First-principles data

Crystal	Space group	Functional	Density of states within about 0.2 eV of the Fermi level [states/eV per atom]
Pb2GeSi5	Cmm2, No. 35	LAK	0.024